Computed values

Q: What does r2SCAN give for the rhombohedral HLaO(112̄0) surface (R3̄m, #166) (film 8.0 angstroms in thickness)?
A: The surface formation energy is 0.9 J/m2.

Q: What does PBEsol give for a neutral indium antisite on the zinc site in tetragonal Au₂InZn₂ (P4/mbm, #127) (30 atoms/cell)?
A: The density of electronic states g(E) within roughly 0.4 eV on either side of the Fermi level is 0.315 states/eV per atom.

Q: What does r2SCAN give for orthorhombic Cu₅PdY₆ (Cmmm, #65)?
A: The density of electronic states g(E) within roughly 0.4 eV on either side of the Fermi level is 0.619 states/eV per atom.

Task: estimate the PBEsol result for the (11-20) surface of ScCuOS (R-3m) (3.6 Å film).
Answer: surface formation energy 0.8 J/m2

Q: What does vdW-DF3-opt1 give for monoclinic KSTl (P2₁/m, #11) (remark: doubtful: it includes the strain energy of another functional's geometry)?
A: The heat of formation is -0.8 eV per atom.

Q: What does PBEsol give for a neutral missing cadmium atom in tetragonal CdSn₂Te₃ (I4/mmm, #139) (vs. pure elements, 30 atoms/cell)?
A: The formation enthalpy is 0.6 eV.

Q: What does HSE06 give for a (001)-cut slab of AlNi₂Pt₆ (thickness t ≈ 8 Å (ordered-cell indices), Rh substitution at the outermost Pt sites)?
A: The work function φ is 4.7 eV.

Task: estimate the HSE06 result for the orthorhombic Cu₂Se₃Si(100) surface (Cmc2₁, #36) (film 11.5 angstroms in thickness).
Answer: surface formation energy 0.1 J/m2